{"formula": "monoclinic In4Mg4Ba5", "sg": "#12", "case": "(101) surface, 9.4 Å slab", "xc": "HSE06", "remark": "doubtful: it includes the strain energy of another functional's geometry", "surface energy [J/m²]": 0.42}
{"formula": "orthorhombic Cu5Pt2Ge", "sg": "#55", "case": "Pt-site Ag, 1/8 substitution", "xc": "r²SCAN", "lattice constant a [Å]": 5.283, "lattice constant b [Å]": 10.53, "lattice constant c [Å]": 3.729, "mean distance from the doped site to its 12 nearest neighbours [Å]": 2.665, "change in volume per atom [%]": 0.600}
{"formula": "cubic Cu3Y3Sb4", "sg": "#220", "case": "Sb-site P, 1/16 substitution", "xc": "MACE-MPA-0 (machine-learned potential)", "substitution energy [eV]": 0.10}
{"formula": "Na2NiPbO4", "sg": "P2/m", "case": "neutral Na vacancy (site 1 of 2), 32-atom cell, from the pure elements", "xc": "r²SCAN", "formation energy [eV]": 3.07}
{"formula": "orthorhombic AlZn2Ag4", "sg": "#65", "case": "Al-site In, 1/4 substitution", "xc": "LDA", "remark": "doubtful", "density of states within about 0.4 eV of the Fermi level [states/eV per atom]": 0.276}
{"formula": "Zr3Pt4Sb4", "sg": "I-42m", "case": "neutral Pt vacancy, 33-atom cell", "xc": "MS-B86bl", "computed widest gap near the Fermi level [eV]": 0.742, "computed gap between filled and empty levels [eV]": 0.742}
{"formula": "tetragonal Rh2CaP2", "sg": "#139", "case": "Rh-site Au, 1/10 substitution", "xc": "LDA", "remark": "doubtful: it includes the strain energy of another functional's geometry", "substitution energy [eV]": 1.90}
{"formula": "rhombohedral GaZn3Y4", "sg": "#166", "xc": "r²SCAN", "lattice constant a [Å]": 5.041, "lattice constant c [Å]": 24.74}
{"formula": "Cu3Au-type Cu3Pt", "case": "Cu-site Sb, 1/24 substitution", "xc": "LDA", "remark": "doubtful: it includes the strain energy of another functional's geometry", "substitution energy [eV]": -0.41}
{"formula": "orthorhombic TaSc4N5", "sg": "#71", "xc": "r²SCAN", "formation energy [eV per atom]": -2.06}
{"formula": "IrPtGe2", "sg": "P21/m", "case": "(010) surface, 5.5 Å film", "xc": "HSE06", "work function [eV]": 4.75}
{"formula": "trigonal Ac2PH2Br", "sg": "#164", "case": "neutral missing Ac atom, cell size N_atoms = 24", "xc": "PBEsol", "computed widest gap near the Fermi level [eV]": 1.357, "computed gap between filled and empty levels [eV]": 0.000}
{"formula": "AlAg5", "case": "thin film exposing the (10-10) face, ~9 Å thick ({11-20} of the parent hexagonal lattice), outermost Ag replaced by Cu", "xc": "HSE06", "work function [eV]": 4.37}
{"formula": "orthorhombic Zn2Cd3S5", "sg": "#44", "case": "(100) surface, 4.0 Å slab", "xc": "PBEsol", "ionization potential [eV]": 5.98}
{"formula": "monoclinic BiGaSr4", "sg": "#15", "case": "Bi-site In, 1/4 substitution", "xc": "r²SCAN", "substitution energy [eV]": 1.39}
{"formula": "tetragonal Ag2Nb3", "sg": "#139", "xc": "HSE06", "remark": "doubtful: it includes the strain energy of another functional's geometry", "formation energy [eV per atom]": 0.12}
{"formula": "tetragonal InPdCa2", "sg": "#123", "xc": "PBEsol", "density of states within about 0.4 eV of the Fermi level [states/eV per atom]": 0.533}
{"formula": "tetragonal SnGa4Sb2Te", "sg": "#121", "case": "Te-site I, 1/4 substitution", "xc": "r²SCAN", "remark": "doubtful", "substitution energy [eV]": 1.00}
{"formula": "monoclinic InTeI", "sg": "#12", "case": "neutral missing In atom, cell size N_atoms = 36", "xc": "rVV10", "computed gap between filled and empty levels [eV]": 0.191}
{"formula": "cubic MnW2Ti", "sg": "#216", "case": "(110) surface, 4.3 Å slab", "xc": "HSE06", "computed band gap [eV]": 0.00}
{"formula": "BiSbTe", "sg": "Pnma", "case": "neutral Bi-on-Te antisite, 24-atom cell, from the pure elements", "xc": "PET-OMat-S (machine-learned potential)", "formation energy [eV]": 0.71}
{"formula": "CuSn2S4", "sg": "Fd-3m", "case": "neutral S vacancy, 28-atom cell, from the pure elements", "xc": "r²SCAN", "formation energy [eV]": 0.91}
{"formula": "hexagonal RbFr2Sb", "sg": "#194", "case": "(0001) surface, 18.0 Å slab", "xc": "HSE06", "surface energy [J/m²]": 0.10}
{"formula": "orthorhombic BiFeO4", "sg": "#65", "xc": "HSE12", "remark": "doubtful", "computed band gap [eV]": 1.79}
{"formula": "GaInO3 II", "case": "Ga-site Te, 12.5% Te doping", "xc": "optPBE-vdW", "remark": "doubtful", "net spin moment of the cell [μB]": 0.000, "largest spin moment on one atom [μB]": 0.000}
{"formula": "orthorhombic KB2TaO6", "sg": "#31", "xc": "r²SCAN", "lattice constant a [Å]": 7.429, "lattice constant b [Å]": 3.910, "lattice constant c [Å]": 9.285}
{"formula": "tetragonal FeTiK2O6", "sg": "#99", "case": "Ti-site Nb, 1/4 substitution", "xc": "r2SCAN+rVV10", "remark": "doubtful", "spin polarisation near the Fermi level [%]": 24.61}
{"formula": "orthorhombic SnPd5Mg6", "sg": "#71", "xc": "PBEsol", "formation energy [eV per atom]": -0.60}
{"formula": "tetragonal Ru2ScP2", "sg": "#139", "case": "(100) surface, 6.0 Å slab", "xc": "HSE06", "computed band gap [eV]": 0.00}
{"formula": "Sr2Au4Al3Ge", "sg": "P-4m2", "case": "As substituting for Ge, 1 in 4", "xc": "r2SCAN+SOC", "remark": "doubtful: it includes the strain energy of another functional's geometry", "substitution energy [eV]": -0.02}
{"formula": "orthorhombic Zn6Ag5Au", "sg": "#65", "xc": "PET-OMat-S (machine-learned potential)", "volume [Å³ per atom]": 16.2}
{"formula": "PdCuZnAl", "sg": "P4mm", "case": "(110) surface, 6.4 Å film", "xc": "HISS", "work function [eV]": 4.68}